| Compound | Case | Method | Remark | Energy relative to F on the surface [eV] |
|---|---|---|---|---|
| interstitial F in the subsurface of Si-terminated NiSi2(111) | F coverage 5.9 atoms/nm² (3 per cell), most weakly bound atom at its most stable subsurface site within 2.58 Å of the surface, the rest staying adsorbed | rev-vdW-DF2 | this method missed its lab check on pure metals | 3.11 |
| subsurface F interstitial in TiSi(210) (Si/Ti termination) | axes b < c < a, the most weakly bound atom of an adsorbed layer of 5.1 F atoms/nm² (5 per cell), with the others left on the surface, most stable site up to 2.15 Å deep | rev-vdW-DF2 | this method missed its lab check on pure metals | 1.71 |
| subsurface interstitial F under the Al/Ru-terminated RuAl(110) surface | the most weakly bound atom of an adsorbed layer of 5.3 F atoms/nm² (4 per cell), with the others left on the surface, most stable site up to 2.15 Å deep | RPBE on rescaled rev-vdW-DF2 geometries | the same calculation in rev-vdW-DF2 missed its lab check on pure metals | 4.18 |
| N-terminated ε-TaN(10-11) slab with F in a subsurface interstitial position | F coverage 9.5 atoms/nm² (8 per cell), most weakly bound atom at its most stable subsurface site within 2.15 Å of the surface, the rest staying adsorbed | rev-vdW-DF2 | this method missed its lab check on pure metals; metastable, as a structure with another adatom moved lies lower | 2.83 |
| interstitial F in the subsurface of Si-terminated PtSi(011) | axes b < a < c, weakest-bound F of an adlayer of 5.1 atoms/nm² (4 per cell) moved into its most stable site no more than 2.37 Å below the surface, other F atoms left on the surface | RPBE on rescaled rev-vdW-DF2 geometries | the same calculation in rev-vdW-DF2 missed its lab check on pure metals | 3.41 |
| subsurface F interstitial in Si/Ti-terminated C54-TiSi2(131) | axes a < b < c, the most weakly bound atom of an adsorbed layer of 9.5 F atoms/nm² (7 per cell), with the others left on the surface, most stable site up to 2.15 Å deep | RPBE on rescaled rev-vdW-DF2 geometries | the same calculation in rev-vdW-DF2 missed its lab check on pure metals; metastable, as a structure with a displaced host atom lies over 1 eV lower; reference state: metastable, as a structure with a displaced host atom lies lower | 3.33 |
| subsurface F interstitial in NiSi(010) (Ni/Si termination) | axes b < a < c, weakest-bound F of an adlayer of 10.4 atoms/nm² (6 per cell) moved into its most stable site no more than 2.15 Å below the surface, other F atoms left on the surface | BEEF-vdW on rescaled rev-vdW-DF2 geometries | the same calculation in rev-vdW-DF2 missed its lab check on pure metals; a whole plane shifted sideways, so it may depend on the slab's size; metastable, as a structure with a displaced host atom lies lower; reference state: metastable, as a structure with a displaced host atom lies lower | 3.41 |